Compound & Symmetry & System & Method & Remark & Reciprocal of the direction-averaged inverse hole effective mass [m0] \\
\hline
TiSiO4 & No. 5 & (001) biaxial strain, ε = +2% & PBEsol & doubtful & 1.843 \\
ordered Mg0.25Zn0.75Te & No. 25 & - & PBE & - & 0.228 \\
Sn3N4 & No. 159 & - & PBE & doubtful & 1.526 \\
TiZrPb2O6 & No. 25 & - & PBEsol & doubtful & 0.519 \\